{"formula": "ordered Cd0.25Hg0.25Zn0.5S", "sg": "P3m1", "case": "substitutional Mn on the Zn site (site 2 of 2), 1 in every 8 substituted", "xc": "DFT-r2SCAN", "a-axis length [Å]": 3.980, "length of lattice vector c [Å]": 13.21, "mean distance between the dopant and its 4 nearest neighbours [Å]": 2.435, "change in average atomic volume [%]": 0.706}
{"formula": "ordered Si0.5Ge0.5", "sg": "Pnma", "case": "substitutional N on the Ge site, 1 in every 16 substituted", "xc": "DFT-PBE", "a-axis length [Å]": 6.429, "b-axis lattice constant [Å]": 3.905, "length of lattice vector c [Å]": 6.750, "mean distance between the dopant and its 4 nearest neighbours [Å]": 2.075, "change in average atomic volume [%]": -3.900}
{"formula": "InGa4YN6", "sg": "P3m1", "case": "As substituting for N (site 3 of 6), 1 in 18", "xc": "DFT-PBEsol", "a-axis length [Å]": 3.374, "length of lattice vector c [Å]": 16.48, "mean distance between the dopant and its 4 nearest neighbours [Å]": 2.416, "change in average atomic volume [%]": 3.818}
{"formula": "CSi3", "sg": "R3m", "case": "substitutional P on the Si site (next to 1 C), 1 in every 21 substituted", "xc": "DFT-PBE", "a-axis length [Å]": 3.406, "length of lattice vector c [Å]": 17.65, "mean distance between the dopant and the closest atom [Å]": 1.895, "change in average atomic volume [%]": -0.170}
{"formula": "Pb2Sn4Se3Te3", "sg": "P2/m", "xc": "DFT-r2SCAN", "a-axis length [Å]": 7.630, "b-axis lattice constant [Å]": 4.420, "length of lattice vector c [Å]": 10.86}
{"formula": "MoWS4", "sg": "P-6m2", "case": "P substituting for S (next to 3 Mo), under -1% of biaxial strain in the (0001) plane, 1 in 16", "xc": "rev-vdW-DF2", "a-axis length [Å]": 3.119, "length of lattice vector c [Å]": 12.23, "mean distance between the dopant and its 3 nearest neighbours [Å]": 2.408, "change in average atomic volume [%]": -1.769}
{"formula": "ordered In0.5Ga0.5Sb", "sg": "P3m1", "xc": "DFT-r2SCAN", "a-axis length [Å]": 4.477, "length of lattice vector c [Å]": 7.397}
{"formula": "3R-molybdenum diselenide", "case": "substitutional Cl on the Se site (site 1 of 2), doped with 4.17% chlorine and biaxially strained by -0.75% in the (0001) plane", "xc": "PBE+D3(BJ)", "a-axis length [Å]": 3.259, "length of lattice vector c [Å]": 19.06, "mean distance between the dopant and its 3 nearest neighbours [Å]": 2.471, "change in average atomic volume [%]": -0.106}